Q: What does DFT-HSE06 give for Ti_W in free-standing monolayer 2H-WSe2 (remark: the spin is unsure; such sites, shapes and spins missed their lab check)?
A: The total magnetic moment (spin only) in charge state +1 is 3 Bohr magnetons and the total magnetic moment (spin only) in charge state 0 is 2 Bohr magnetons.

Q: What does DFT (LDA) give for a rutile TiO2 supercell (16 formula units) containing 1 oxygen vacancy and 2 Al substituting for Ti (lowest arrangement found, (110) film at 0% biaxial strain, space group Fmm2, the ideal rutile cell's axes a ≤ b, single domain at 0 K and fixed strain) (remark: the same calculation in r2SCAN+rVV10 missed its lab check; functionals disagree on whether it's polar; for one orientation of the dopants; the cell is polar, so this may be a frozen ferroelectric's response; undoped rutile TiO2 comes out much too soft)?
A: The lowest principal static dielectric constant is 60.1, the principal static dielectric constant ε2 (ε1 ≤ ε2 ≤ ε3) is 102 and the highest principal value of the static permittivity tensor is 434.